Calculations on an F atom (in F5W; bonded to W, and to Ti of the surface; one of 4 alike) of the adsorbed product of the step WF6 → WF5* + F* on pristine TiN (100) facet (surface coverage 0.86 nm⁻²) with RPBE ΔSCF on r2SCAN+rVV10 geometries (remark: its lab check passed, but had no case like this; the program warned about the relaxation's electronic state; the product may have lower forms) yield a core-level F 1s binding energy (from the Fermi level, calibrated to one measured line) of 685.04 eV.

Calculations on an F atom (bonded to Hf of the surface; accepting an H bond from O) of reacted NF3 (split into FNO (with O from the slab, with no bond to the surface) and 2 × F (on Hf)) on HfO2(-111) (monoclinic, hydroxylated, 2.3 terminal OH + 2.3 bridging OH + 2.3 H2O per nm²) (surface coverage 0.76 nm⁻²) with r2SCAN ΔSCF on r2SCAN+rVV10 geometries (remark: its lab check passed, but had no case like this; other products may be lower) yield a core-level F 1s binding energy (from the vacuum level of the adsorbate-free surface, calibrated to one measured line) of 689.10 eV.

With PBEsol ΔSCF on r2SCAN+rVV10 geometries, we obtain for an F atom (bonded to C; one of 3 alike) of intact adsorbed CF3 on Ru(0001) slab with an ordered (2×2) overlayer of O adatoms in threefold hcp positions (¼ monolayer) (surface coverage 0.99 nm⁻²) (remark: its lab check passed, but had no case like this) a core-level F 1s binding energy (from the Fermi level, calibrated to one measured line) of 685.58 eV.

Calculations on an F atom (bonded to Mo; one of 3 alike) of intact adsorbed MoF6 on fluorinated wurtzite-phase ZnO(10-10) carrying 11.9 F/nm² (surface coverage 0.75 nm⁻²) with r2SCAN ΔSCF on r2SCAN+rVV10 geometries (remark: its lab check passed, but had no case like this; the surface is metastable, as it has a lower form; partly dissociated, with a bond stretched by over 18%; at best metastable, as a reacted form is lower; a bond of the surface opens; less sure, as electrons probably drifted into a level that the hole pulls down) yield a core-level F 1s binding energy (from the vacuum level of the adsorbate-free surface, calibrated to one measured line) of 691.66 eV.

Calculations on an F atom (bonded to N of the surface) of reacted SF6 (split into F3S (on N), F (on N) and 2 × F (on Ga)) on pristine GaN (10-10) facet (surface coverage 1.01 nm⁻²) with r2SCAN ΔSCF on r2SCAN+rVV10 geometries (remark: its lab check passed, but had no case like this; other products may be lower; less sure, as electrons probably drifted into a level that the hole pulls down) yield a core-level F 1s binding energy (from the vacuum level of the adsorbate-free surface, calibrated to one measured line) of 690.60 eV.

Calculations on an added F atom (bonded to 2 Al at 1.75 to 1.96 Å with an angle of 100°; 1.8 Å into the amorphous Al2O3 from the interface) at an O vacancy with added 2 F (charge 0; 0.9 Å into the amorphous Al2O3 from the interface) in a stack of amorphous Al2O3 on an amorphous InGaZn4O7 substrate with PBEsol ΔSCF on HSE06 geometries (remark: atoms' shifts narrowly missed their lab check; one small model of the interface) yield a core-level F 1s binding energy (on a scale that puts the mean O 1s line of the amorphous Al2O3 at 531 eV, calibrated to one measured line of each element) of 685.77 eV.

With HSE06 ΔSCF on r2SCAN+rVV10 geometries, we obtain for an F atom (bonded to Mo; F-Mo 1.81 Å; one of 2 alike) of intact adsorbed MoF6 on clean (010) surface of β-Ga2O3 (surface coverage 0.73 nm⁻²) (remark: its lab check passed, but had no case like this; the surface is metastable, as it has a lower form; partly dissociated, with a bond stretched by over 18%; at best metastable, as a reacted form is lower; a bond of the surface opens; less sure, as electrons probably drifted into a level that the hole pulls down) a core-level F 1s binding energy (from the vacuum level of the adsorbate-free surface, calibrated to one measured line) of 691.00 eV.

With r2SCAN ΔSCF on r2SCAN+rVV10 geometries, we obtain for a surface F atom (bonded to Al; 0.1 Å below the adsorbate-free surface's top heavy atom; F-Al 1.67 Å; one of 3 alike) beside intact adsorbed SiMe3Cl on AlN(0001) with a 3:4 ratio of adsorbed F to top-layer Al (surface coverage 1.00 nm⁻²) (remark: its lab check passed, but had no case like this; the slab has an unscreened polarization field; the slab's own field lowers the top's lines by roughly 0.55 eV against the substrate's; at best metastable, as a reacted form is lower; a bond of the surface opens) a core-level F 1s binding energy (from the vacuum level of the adsorbate-free surface, calibrated to one measured line) of 690.46 eV.

With HSE06 ΔSCF on r2SCAN+rVV10 geometries, we obtain for an F atom (bonded to C; one of 2 alike) of intact adsorbed CHF3 on clean (0001) surface of β-Si3N4 (surface coverage 0.67 nm⁻²) (remark: its lab check passed, but had no case like this; the surface is metastable, as it has a lower form; at best metastable, as a reacted form is lower; less sure, as electrons probably drifted into a level that the hole pulls down) a core-level F 1s binding energy (from the vacuum level of the adsorbate-free surface, calibrated to one measured line) of 695.15 eV.

With HSE06 ΔSCF on r2SCAN+rVV10 geometries, we obtain for an F atom (in F5W; bonded to W, and to Al of the surface; F-W 2.12 Å, F-surface Al 1.78 Å) of reacted WF6 (split into F5W (on Al and O) and F (on Al)) on pristine am-Al2O3 surface (surface coverage 0.90 nm⁻²) (remark: its lab check passed, but had no case like this; one small patch, and a learned potential made the glass; other products may be lower; less sure, as electrons probably drifted into a level that the hole pulls down) a core-level F 1s binding energy (from the vacuum level of the adsorbate-free surface, calibrated to one measured line) of 692.70 eV.

Calculations on an added F atom (bonded to 2 Ga at 1.92 to 1.94 Å with an angle of 141°; 2.2 Å into the GaN from the interface at the Ga face (0001) of GaN) at an N vacancy with added F (charge 0; 2.2 Å into the GaN from the interface at the Ga face (0001) of GaN) in a stack of fully strained Al0.25Ga0.75N epilayer on GaN(0001) with HSE06 ΔSCF (remark: atoms' shifts narrowly missed their lab check; one small model of the interface; the alloy is an ordered stand-in) yield a core-level F 1s binding energy (from the valence band maximum of GaN, calibrated to one measured line) of 683.39 eV.